Simulation summary

When a sheet of ZrSn2Se6 (P-31m) (1 layer) is calculated with HSE06+D3, the calculated lowest direct bandgap is 1.381 eV. When NiCo₃Yb₂Si₄ (#21) is calculated with GGA-PBEsol, the ΔE_mix vs. I4/mmm YbNi₂Si₂ and I4/mmm YbCo₂Si₂ is 6.727 meV/atom. When CuAgCo₂ (#139) is calculated with GGA-PBEsol, the lattice parameter a is 3.557 Å and the c is 7.778 Å. We ran r²SCAN on the (101̄0) SnCdS₂ surface (#186) (14.1 Å slab) (remark: doubtful: the cells may differ in a second way, such as a distortion that only some of them made, so their differences needn't come from the stated change) and found that its electron affinity (EA) is 3.8 eV. When the (110) ordered AgGe₀.₅Si₀.₅S₂ surface (#31) (10.3 Å slab) is calculated with PET-OMAD-S (machine-learned potential), the γ_surf is 0.2 J m-2. When the point defect V_{N}⁰ in GaRuSr₂N (#123) (30-atom simulation cell, with respect to the elemental phases) is calculated with r²SCAN, the E_f is 3.7 eV. We ran HSE06+D3(BJ) on ordered MoS₁.₂₅Te₀.₇₅ (#6) and found that its calculated largest energy gap near the Fermi level is 0.979 eV and its calculated electronic gap between occupied and empty levels is 0.979 eV. When the point defect Bi_{Ge} in GeSi₁₁ (#21) (sublattice concentration 1/4) is calculated with optB86b-vdW (remark: doubtful: it includes the strain energy of another functional's geometry), the energy of substitution is 1.6 eV.